DFT results

(010)-oriented MgCd2SeTe2 surface (No. 8), 9.0 Å film; LAK (remark: doubtful: it includes the strain energy of another functional's geometry); surface energy 0.34 J/m²
(010)-oriented TiMo2 surface (No. 69), 9.1 Å film; EAM (force field); surface energy 1.90 J/m²
AgP2 (P21/c), (001) surface, 14.5 Å film; PET-OMat-S (machine-learned potential); surface energy 0.85 J/m²
(100)-oriented KCu3S2 surface (No. 12), 13.2 Å film; r2SCAN meta-GGA (remark: doubtful: it includes the strain energy of another functional's geometry); surface energy 0.48 J/m²
B2Te5 (I4/m), (100) surface, 11.5 Å film; PET-OMAD-S+D3(BJ) (machine-learned potential); surface energy 0.56 J/m²
wurtzite GaN (P63mc), (10-10) surface, 5.6 Å film; optB88-vdW (remark: doubtful: it includes the strain energy of another functional's geometry); surface energy 1.72 J/m²
(100)-oriented InScO3 surface (No. 12), 23.0 Å film; MACE-MPA-0+D3(BJ) (machine-learned potential); surface energy 1.20 J/m²
CoNiSi2 (Pmm2), (110) surface, 4.3 Å film; GGA-PBE (remark: doubtful: it includes the strain energy of another functional's geometry); surface energy 1.40 J/m²
(110)-oriented MgV2O6 surface (No. 12), 9.8 Å film; GGA-PBEsol; surface energy 0.58 J/m²
(010)-oriented Ni2AuAg surface (No. 12), 4.2 Å film; GGA-PBE; surface energy 1.22 J/m²
(001)-oriented α-Sr2CrO4 surface, 6.4 Å film; PET-OMat-S (machine-learned potential); surface energy 0.53 J/m²
(10-10)-oriented AgCl surface (No. 186), 14.5 Å film; SevenNet-l3i5 (machine-learned potential); surface energy 0.10 J/m²